Crystal	Symmetry	Case	Functional	Remark	Result
the aqueous cleavage of the Si-O bond of Si(OH)3-OGa(OH)2(H2O) (a cluster model of a silicate of Ga) by OH⁻	-	3 further explicit waters, etchant at 1 mol/L, associative path	LC-ωPBE-D3(BJ)/SMD//B3LYP-D4	this method missed its lab check; the change with temperature is unreliable; the metal has fewer neighbors than in many solids, so may react far more easily than its film; the metal may hold too few waters; forms with a further bridge, which can be much lower, were left out	common logarithm of the transition-state theory (TST) rate per bond per second in 1 molar etchant at 80 °C -2.0
Si$_{2}$W	I4/mmm, tetragonal	C11b, tension ∥ [110], all other σ$_{ij}$ = 0	r2SCAN meta-GGA	-	transverse strain along [001] at 1% tensile strain -0.1 %; transverse strain along [001] at 2.5% tensile strain -0.3 %; transverse strain along [001] at 5% tensile strain -0.6 %; transverse strain along [001] at 7.5% tensile strain -0.8 %; transverse strain along [001] at 10% tensile strain -1.0 %